Calculated properties

monoclinic HfO2 (P21/c), Sn on Hf's site next to Ti on Hf's site, charge -1, spin 1/2, about C1 symmetry, nucleus: Hf with 7 O at 2.05 to 2.25 Å, 3.38 Å from the atom with the most spin
functional: PBEsol on HSE06 geometries
remark: hardly checked against measurements for such a metal; the isotropic part lacks core polarization
isotropic hyperfine coupling constant of ¹⁷⁷Hf: 10.6 MHz
¹⁷⁷Hf anisotropic hyperfine parameter b (A∥ = a + 2b): -0.34 MHz